Computed values

Compound & Space group & Case & Method & Remark & Result \\
\hline
4H-SiC & P63mc & Si on C's site next to a vacancy of C, on the hexagonal site of C and the quasi-cubic site of C, net spin 1 μB at charge +1 and 0 μB at charge 0, in a metastable form at charge +1 & HSE06 & - & transition level above valence band (+1/0) 1.26 eV; transition level below conduction band (+1/0) 1.88 eV \\
(101)-oriented alpha-cristobalite SiO$_{2}$ with a silanol number of 4.9 OH/nm2 (all single silanols) & - & reaction Zn-O-H* + Sn(NMe2)4 → Zn-O-Sn(NMe2)3* + HNMe2 (next cycle's ligand exchange; following O-H* + ZnMe2 → O-ZnMe* + CH4 and then O-ZnMe* + H2O → O-Zn(OH)* + CH4; the grafted Zn is bonded to one O and one OH of the surface), 1.63 nm² cell & r2SCAN+rVV10 & - & highest occupied level of the slab (after the step, with any gaseous product gone, relative to vacuum) -4.96 eV; lowest unoccupied level of the slab (after the step, with any gaseous product gone, relative to vacuum) -1.47 eV; change in the cell's outward dipole (after the step, with any gaseous product gone, from the surface before the step) 0.95 e Å \\
LiF surface with (100) orientation & - & ligand transfer F* + HI → I* + HF, which hands I to a top Li atom (originally bonded to 5 F), 1.18 nm² cell & rev-vdW-DF2//r2SCAN+rVV10 & not checked against measurements; the ligand ends on another atom & reaction energy (from the separated reactants to the separated products) 0.57 eV \\
gaseous SiH2(SiMe3) & - & name: dihydrido(trimethylsilyl)silicon & binary-encounter-Bethe (BEB) theory on G0W0 levels//ωB97X-D3(BJ) & not checked against measurements & electron-impact ionization rate coefficient (Maxwellian electrons, kT = 2 eV) 7.1e-16 m³/s; electron-impact ionization rate coefficient (Maxwellian electrons, kT = 3 eV) 4.9e-15 m³/s; electron-impact ionization rate coefficient (Maxwellian electrons, kT = 5 eV) 2.9e-14 m³/s; electron-impact ionization rate coefficient (Maxwellian electrons, kT = 10 eV) 1.4e-13 m³/s \\
bare NiSi(010), in the setting Pnma, whose b is the shortest axis & - & surface Ni atom (bonded to 4 Si, and to Cl of the adsorbate; 0.1 Å above the adsorbate-free surface's top heavy atom; one of 2 alike) beside intact adsorbed PCl3, coverage 0.89 per nm² & PBEsol ΔSCF on r2SCAN+rVV10 geometries & its lab check passed, but had no case like this; the thin slab distorts; the surface is metastable, as it has a lower form; its calibration, in a metal, may not carry over; at best metastable, as a reacted form is lower & core-level Ni 2p3/2 binding energy (from the Fermi level, calibrated to one measured line) 852.91 eV \\
otherwise clean Si0.5Ge0.5(001)-2×1 & - & reaction Cl* + H* → HCl(g) (recombinative desorption) at the two atoms of one dimer (Si-Cl and Si-H), 2.46 nm² cell & rev-vdW-DF2//r2SCAN+rVV10 & r2SCAN+rVV10 missed its lab check on barriers; a lower path may exist; one random arrangement of the alloy; the saddle may be that of another motion & activation barrier 2.55 eV; reverse barrier (from the adsorbed products) 0.05 eV; overall barrier (largest rise from any state to a later one, desorption included) 2.55 eV \\
GaN & - & complex of a fluorine interstitial defect and cadmium at the gallium position (F$_{i}$–Cd$_{Ga}$), charge -1, C1 but nearly Cs symmetry, local vibrational mode: the highest of 8, mostly of atoms other than the defect's F & r2SCAN & - & isotope shift of the harmonic wavenumber (¹⁵N in place of ¹⁴N at an N 2.34 Å from the defect's F) -23.1 cm-1 \\
a-InZnO (In:Zn = 1:2) & - & O atom (bonded to 1 In and 3 Zn at 2.02 to 2.14 Å), defect-free, quenched sample 3 & r2SCAN with semicore states & such values missed their lab check; a learned potential made the glass; the sign means little, as η is near 1 & quadrupole coupling C_Q of ¹⁷O -3.17 MHz \\
La$_{2}$Si$_{2}$O$_{7}$ in the amorphous state & - & reaction La-O + H2S → La-SH + H-O of one molecule with one La-O bond, at one 2.43 Å bond picked as typical, with the attacked La bonded to 6 O, and the leaving O to 1 Si and 2 La at angles of 116° and 136° to the bond & PBE0-D3(BJ) on r2SCAN+rVV10 geometries & a learned potential made the glass; the attacked bond doesn't fully break & computed gap of the cell at Γ (in the product) 5.98 eV \\
Y$_{2}$Si$_{2}$O$_{7}$ in the amorphous state & - & one H2 molecule, at one cell's bottleneck, in a ring of 2 Y, 3 Si and 5 O atoms, centred 1.72 Å from the nearest atom of the undisturbed glass, closest contact H to O 2.18 Å & PBE0-D3(BJ) on r2SCAN+rVV10 geometries & not checked against measurements; a learned potential made the glass & barrier to permeation (highest point of the easiest path through the glass, relative to the free gas) 1.05 eV; barrier to diffusion (highest point of the easiest path through the glass, relative to the lowest site) 1.18 eV \\
tetragonal IrO$_{2}$ & P4$_{2}$/mnm & vacancy-mediated migration of magnesium, on Ir's site, paired with a vacancy of Ir & optB86b-vdW on r2SCAN geometries & not checked against measurements; a structure wasn't relaxed in its final electronic state & solute-vacancy binding energy (positive if they attract) 0.01 eV \\
a-HfO$_{2}$ on a-InGa$_{3}$Zn$_{2}$O$_{8}$ & - & Ga atom (bonded to 3 O at 1.80 to 1.95 Å and 1 N at 1.92 Å; bonded to the added N; 1.9 Å into the amorphous InGa3Zn2O8 from the interface) at an O vacancy with 2 N in place of 2 O beside it (charge +6; 0.5 Å into the amorphous InGa3Zn2O8 from the interface) in a stack & HSE06 & one small model of the interface; includes a wider rearrangement of the stack; an unsure alignment; atoms move off their sites; the defect has rebonded away from its first site & intrinsic-atomic-orbital (IAO) charge of Ga (ground state) 1.04 e \\
reaction Hf(MeCp)N* → Hf(MeCp)* + N* on Hf/N-terminated HfN(100) & - & - & r2SCAN+rVV10//rev-vdW-DF2 & the same calculation in rev-vdW-DF2 missed its lab check; the saddle has no imaginary mode on a rigid slab & activation barrier from the adsorbed reactant 2.78 eV \\
corundum (Al$_{2}$O$_{3}$) & - & copper interstitial defect (Cu$_{i}$), net spin 1 μB at charge +2 and 0 μB at charge +1 & r2SCAN + one-dimensional multiphonon theory with HSE06 coupling & from an extrapolated curve; other routes probably dominate; such values missed their lab check badly, and real capture can be far faster & direct multiphonon capture cross-section at 300 K (hole capture at charge +1) 3.6e-24 cm² \\
beta-Ga$_{2}$O$_{3}$ & C2/m & complex of titanium at the gallium position and germanium at the gallium position (Ti$_{Ga}$–Ge$_{Ga}$), charge +1, spin 1/2, on the Ga site with 4 O at a mean 1.84 Å and the Ga site with 6 O at a mean 2.00 Å, about C1 symmetry, nucleus: Ti with 6 O at 1.96 to 2.13 Å, part of the defect and with the most spin & PBEsol on HSE06 geometries & transition-metal guests' couplings missed their lab check; much of the isotropic part may be the PAW potential's error; the orbital term is left out, and may be large & isotropic ⁴⁷Ti hyperfine coupling a 23.9 MHz \\
the aqueous cleavage of the Si-O bond of Si(CH3)(OH)2-OSi(OH)3 (a cluster model of a low-k organosilicate) by HO2⁻ (keeping its O-O bond) & - & 3 further explicit waters, etchant at 1 mol/L, associative path & ωB97M-V/SMD//B3LYP-D4 & this method missed its lab check & electronic energy of the reactant complex relative to the separated reactants -102.1 kJ/mol; electronic energy of the first transition state relative to the separated reactants (Si-O forms) -58.1 kJ/mol; electronic energy of the intermediate relative to the separated reactants (adduct) -67.1 kJ/mol; electronic energy of the second transition state relative to the separated reactants (Si-O breaks and H transfer) -31.8 kJ/mol; electronic energy of the product complex relative to the separated reactants -64.7 kJ/mol \\